DFT results

a-SiO2 (4.1 OH/nm²), tricarbonyl(trimethylenemethane)ruthenium adsorbed on a full inhibitor layer of pivalic acid (bound by tBuCOOH + OH* → C5H9O2* + H2O; 2.8 per nm²), slab cell with a surface area of 1.45 nm²
functional: r2SCAN+rVV10
remark: not checked against measurements; one patch of a glass that a learned potential made; the slab has a lower form
ΔE_ads for the molecularly adsorbed state (negative = stable): -0.64 eV

amorphous Si3N4 with 4.3 NH2 and 4.3 NH per nm², MoCl5 adsorbed on a full inhibitor layer of benzoic acid (bound by PhCOOH + NH2* → C7H5O2* + NH3; 4.3 per nm²), 1.16 nm² cell
functional: r2SCAN+rVV10
remark: not checked against measurements; one patch of a glass that a learned potential made; the slab has a lower form
ΔE_ads for the molecularly adsorbed state (negative = stable): -0.66 eV

bare Ru(0001), isopropoxodimethylaluminium adsorbed on a full inhibitor layer of aniline (bound by aniline → C6H6N* + ½ H2; 1.9 per nm²), 1.57 nm² cell
functional: optB88-vdW//r2SCAN+rVV10
remark: not checked against measurements
ΔE_ads for the molecularly adsorbed state (negative = stable): -1.85 eV

bare TiN(100), MoCl5 adsorbed on a full inhibitor layer of thiophene (bound by thiophene → C4H3S* + ½ H2; 3.9 per nm²), less one molecule per cell,, 1.78 nm² cell
functional: r2SCAN+rVV10
remark: not checked against measurements; its electronic state is in doubt
ΔE_ads for the molecularly adsorbed state (negative = stable): -3.98 eV

clean (110) surface of tungsten, isopropoxodimethylaluminium adsorbed on a full inhibitor layer of bis(dimethylamino)dimethylsilane (bound by SiMe2(NMe2)2 → SiC4H12N* + C2H6N*; 1.3 per nm²), less one molecule per cell,, slab cell with a surface area of 1.48 nm²
functional: rev-vdW-DF2//r2SCAN+rVV10
remark: not checked against measurements
ΔE_ads for the molecularly adsorbed state (negative = stable): -2.33 eV

non-crystalline Al2O3 with an areal fluorine density of 7.2 atoms nm⁻², MoOCl4 adsorbed, slab cell with a surface area of 1.11 nm²
functional: HSE06-D3(BJ)//r2SCAN+rVV10
remark: not checked against measurements; includes a rearrangement of the surface; one patch of a glass that a learned potential made; the slab has a lower form
ΔE_ads for the molecularly adsorbed state (negative = stable): -1.35 eV